Calculated properties

transition-state theory on r2SCAN+rVV10 run on a single Sn adatom on Mo(211) (remark: this method missed its lab check on barriers; the slab's magnetism may be an artefact) finished: rate constant k_hop(25 °C) per path, second easiest direction = 6.1e-17 s⁻¹, rate constant k_hop(100 °C) per path, second easiest direction = 3.5e-11 s⁻¹, rate constant k_hop(250 °C) per path, second easiest direction = 0.00013 s⁻¹, rate constant k_hop(400 °C) per path, second easiest direction = 0.56 s⁻¹
r2SCAN+rVV10 run on R3m γ-InSe with 2% Ge_In (Ge concentration 3.4×10²⁰ cm⁻³), bulk layered crystal, periodic array of neutral dopants, site beside 3 Se and 1 In (in its layer's upper half, along z), at the undoped r2SCAN+rVV10 lattice, site symmetry 3m (remark: not checked against measurements; another form is close in energy, and other methods may prefer it) finished: average relative lattice constant change expected on relaxing the supercell = -0.037 %, c-axis strain εc for an unconstrained cell = -0.035 %, linear strain transverse to c on releasing the cell constraint = -0.039 %, fractional lattice constant change divided by dopant number density = -1.10 Å³, calculated change in Eg due only to the lattice strain from the dopants = 0.004 eV
HISS run on Ga1 N1, Sc–N defect pair (Sc_Ga–N_i), total magnetization (μB): 2 for q = +1, 1 for q = 0 (remark: such barriers missed their lab check, and real ones can be far lower) finished: Marcus electron-capture barrier, q = +1 = 0.21 eV, classical hole-capture energy barrier from the crossing of the configuration-coordinate curves, initial charge 0 = 0.14 eV, hole capture barrier from Marcus theory (initial charge state 0) = 0.04 eV
r2SCAN molecular dynamics run on α-cristobalite SiO2(101) with 4.9 F per nm², one impact of a neutral 25 eV Ar atom, incident along the normal, on a line that passes 0.67 Å from F 0.9 Å above the top and 1.21 Å from Si 0.6 Å below the top, slab at 0 K (remark: one trajectory, not a mean) finished: maximum recoil energy of any F target atom = 4.51 eV
rev-vdW-DF2//r2SCAN+rVV10 run on (2×1)-reconstructed Si0.5Ge0.5(100) surface with each dimer atom terminated by one hydrogen atom, etch step (*Si)SiH3 + *Ge-H → *Si-*Ge + SiH4(g) (SiH4 leaving, with a neighbour's H; once the site has reacted with 2 H2), reactant geometry at the Si center: r(Si-H) = 1.48, 1.49, 1.49 Å, r(Si-Si) = 2.35 Å, the 2.35 Å bond dissociates, in-plane cell area 1.22 nm² (remark: r2SCAN+rVV10 missed its lab check on barriers; a lower path may exist; one random arrangement of the alloy) finished: activation energy = 1.92 eV, effective barrier (largest energy rise from an earlier to a later state along the pathway, including desorption) = 1.92 eV
DD-PBE0 on HSE06 geometries run on ZrSiO4 (I41/amd), La on Zr's site next to a vacancy of O, charge -2, spin 1/2, about Cs symmetry, nucleus: Zr with 7 O at 2.13 to 2.32 Å, with the most spin (remark: hardly checked against measurements for such a metal; much of the isotropic part may be the PAW potential's error; the isotropic part is numerically unsure by about 3 MHz; the orbital term is left out, and may be large; the isotropic part lacks core polarization) finished: isotropic component of the ⁹¹Zr hyperfine tensor = 10.8 MHz
DFT-r2SCAN run on praseodymium-doped tetragonal Hf0.5Zr0.5O2 (space group P42/nmc) with Pr on 12.5% of its cation sites and compensating vacancies on 3.12% of its O sites, zero stress, one Hf14Zr14Pr4O62 special quasirandom structure (SQS) (remark: not checked against measurements; the tetragonal cell is distorted, and is tetragonal only on average; the atoms moved further after the cell was relaxed, which leaves some stress) finished: shortest edge length of the pseudo-cubic unit cell = 5.148 Å, intermediate pseudocubic lattice constant = 5.151 Å, longest edge of the pseudocubic cell = 5.203 Å
DD-RSH-CAM run on cubic Dy2O3, Pd on Dy's site, on the 8a site with 6 O neighbours at a mean 2.28 Å (remark: less sure for a partly filled d or f shell; the host's gap may be too wide) finished: (2-/-) charge transition level above the VBM = 4.95 eV, (2-/-) charge transition level below the CBM = 1.78 eV, (3-/2-) charge transition level above the VBM = 5.66 eV, (3-/2-) charge transition level below the CBM = 1.06 eV
r2SCAN molecular dynamics run on bare (100)-oriented MgO surface, one impact of a neutral 15 eV Ar atom, normal incidence, aimed 0.1 Å from the highest atom (O), path passing 0.09 Å from O at the top and 0.10 Å from Mg 2.1 Å below the top, slab at 0 K, depth below the host's highest atom (negative above) (remark: the total energy wasn't well conserved; one trajectory, not a mean) finished: projectile kinetic energy Ek at time 76.3 fs = 2.45 eV, projectile kinetic energy Ek at time 94.1 fs = 3.25 eV, projectile kinetic energy Ek at time 109.1 fs = 3.68 eV, projectile kinetic energy Ek at time 124.1 fs = 3.79 eV, projectile kinetic energy Ek at time 139.1 fs = 3.77 eV
DLPNO-CCSD(T)/CBS//B3LYP-D4 plus ωB97M-V/SMD solvation run on aqueous reaction Br2 + Si2H6 → SiH3Br + SiH3Br, 1 molar in pure water, molecules treated as undissociated, explicit solvent omitted (remark: checked against only a few measurements) finished: ΔG of reaction (25 °C) = -272.3 kJ mol⁻¹
optB88-vdW//rev-vdW-DF2 run on the reaction SiCl3CH3* → CH3* + SiCl3* on Ni/Si-terminated NiSi(010) (axes b < a < c) (remark: not checked against measurements) finished: reaction energy for separately adsorbed reactants and products = -0.84 eV
r2SCAN+rVV10 run on fully passivated Ge(100)-2×1 with one SH on each dimer atom along one side of the row and one H on each along the other, band of the S-H stretch of weakly hydrogen-bonded SH bonded to Ge (the lower in wavenumber of 2 such; one mode per cell) at the reacting site after the step S-H* + Hf(NMe2)4 → S-Hf(NMe2)3* + HNMe2, cell covering 1.3 square nanometres (remark: the product may have lower forms; rough for a hydrogen-bonded group) finished: anharmonic wavenumber estimated from a Morse potential = 2358 1/cm
DD-PBE0 on HSE06 geometries run on Hf1 O4 Zr1 (Pc), Y–H defect pair (Y_Hf–H_i), polar orthorhombic phase, Hf and Zr in alternate (001) planes, charge +1, spin 1/2, about C1 symmetry, nucleus: Zr with 7 O at 2.06 to 2.24 Å, 2.16 Å from the atom with the most spin (remark: the isotropic part is numerically unsure by about 3 MHz; the isotropic part lacks core polarization) finished: isotropic component of the ⁹¹Zr hyperfine tensor = 11.2 MHz
DFT-r2SCAN run on Zn0.67Mg0.33O:La with compensating cation vacancies, layered hexagonal with the layers fixed flat, cation-site fractions 12.5% La and 6.25% vacant, zero stress, one Zn23Mg16La6O48 special quasirandom structure (SQS) (remark: not checked against measurements) finished: cell parameter a = 3.511 Å, cell parameter c = 4.529 Å
ωB97X-D3(BJ) run on product complex of the gas-phase abstraction Ru(Me-amd)2(CO)2 + OH → Ru(CH3NC(CH2)NCH3)(Me-amd)(CO)2 + H2O, doublet; Me-amd: N,N'-dimethylacetamidinate finished: ΔS with respect to the free reactants at 298 K and 1 bar = -134.3 J/(mol K), net Hirshfeld charge on the first reactant moiety = 0.17 e, integrated spin density on the atoms of reactant 1 = 1.00
LAK on r2SCAN geometries run on β-Ga2O3:Te (C2/m) with [Te] = 1.6×10²¹ cm⁻³ (4.17% of the Ga sites), periodic neutral impurity centers of C1h symmetry, 6 O in the first coordination shell, pristine r2SCAN lattice vectors, non-SOC calculation (remark: not checked against measurements; another form is close in energy, and other methods may prefer it) finished: calculated centre of gravity of the minority-spin impurity band in the band gap above the top of the valence band = 1.42 eV, calculated offset from the valence band maximum to the lower edge of the minority-spin in-gap dopant band = 1.16 eV, calculated top of the minority-spin in-gap impurity band relative to the VBM = 1.51 eV, minority-spin in-gap impurity band filling = 100 %, percentage tellurium character of the dopant-induced in-gap band in the minority spin channel = 27 %, contribution from the neighbours of Te to the impurity band in the band gap (minority spin) = 60 %
r2SCAN+rVV10//rev-vdW-DF2 run on reaction Ir(C2H4)2(acac)* + O* → Ir(C2H4)2* + CH3C(O)2CHC(CH3)O* on Ir(211) precovered with 7.7 O per nm², 1.82 nm² cell, acac: acetylacetonate (remark: the same calculation in rev-vdW-DF2 missed its lab check on clean surfaces' barriers; the barrier may be too high, as the path starts above the reactants' lowest state; the path may rise further; only an estimate, as no saddle converged) finished: activation barrier with respect to the separately adsorbed reactants = 2.31 eV
RPBE//rev-vdW-DF2 run on cleavage of iodine from surface-bound AlFI, with AlF and I both staying adsorbed, on NiAl(100) terminated by aluminum (remark: the saddle is mainly another motion than the bond's breaking) finished: transition-state energy relative to the adsorbed reactant = 0.03 eV
G0W0@ωB97X-D3(BJ)//ωB97X-D3(BJ) run on gaseous TiCl3I, name: trichloroiodotitanium (remark: not checked against measurements) finished: ionization energy of occupied level 7, counted from the highest, degenerate levels grouped = 13.9 eV, ionization energy of occupied level 8, counted from the highest, degenerate levels grouped = 21.3 eV, ionization energy of occupied level 9, counted from the highest, degenerate levels grouped = 25.0 eV, ionization energy of occupied level 10, counted from the highest, degenerate levels grouped = 25.4 eV
harmonic transition-state theory on rev-vdW-DF2 run on splitting of adsorbed SiHI2 into adsorbed SiI2 and one hydrogen adatom on the silicon-terminated (210) face of HfSi (axis lengths b < c < a) (remark: this method missed its lab check on barriers) finished: base-10 logarithm of the per-site reverse rate constant in s⁻¹ at 300 °C and unit coverages = 10.3
r2SCAN on HSE06 geometries run on wurtzite AlN (P63mc), K on Al's site, charge -1, spin 1/2, about Cs symmetry, nucleus: Al with 4 N at 1.86 to 1.89 Å, 1.88 Å from the atom with the most spin, mean of 2 alike finished: e²qQ/h of ²⁷Al = -4.56 MHz, Voronoi atomic spin population ρ = -0.005 electrons
r2SCAN molecular dynamics run on (110)-oriented tungsten with 1.2 × 10¹⁴ fluorine atoms/cm² added to its bare surface, recoil ejection of WF from the surface, outward-normal kick to the whole WF group incl. shared ligands, 10 W-W and 1 F-W bonds to the surface, W 1.62 Å below the highest atom, 0.85 nm² cell, 0 K, single trajectory at 11.43 eV recoil finished: net spin moment inside the atomic spheres of the WF at 16.26 fs = 0.00 μB, net spin moment inside the atomic spheres of the WF at 33.6 fs = 0.00 μB, net spin moment inside the atomic spheres of the WF at 51.79 fs = 0.00 μB, net spin moment inside the atomic spheres of the WF at 72.48 fs = 2.55 μB, net spin moment inside the atomic spheres of the WF at 98.46 fs = 2.97 μB, net spin moment inside the atomic spheres of the WF at 131.09 fs = 3.54 μB
r2SCAN + one-dimensional multiphonon theory with HSE06 coupling run on rutile GeO2 (P42/mnm), Tc on the Ge site (Tc_Ge), total magnetization (μB): 2 for q = +1, 3 for q = 0 (remark: depends on where the coupling is taken; such values missed their lab check badly, and real capture can be far faster) finished: hole capture cross-section σp at 300 K via direct multiphonon emission, defect charge q = 0 before capture = 7.4e-19 cm²
r2SCAN+rVV10//rev-vdW-DF2 run on reaction Zn(C2H5)2(g) + 1/3 [CuI]3(g) → Cu(s) + Zn(C2H5)I(g) + 1/2 C2H4(g) + 1/2 C2H6(g) (remark: this method missed its lab check, putting depositions too far uphill) finished: ΔEel for the reaction = -1.15 eV, ΔrG at 200 °C, pi = 1 bar for every gas = -1.55 eV, ΔrG at 300 °C, pi = 1 bar for every gas = -1.63 eV, ΔrG at 400 °C, pi = 1 bar for every gas = -1.70 eV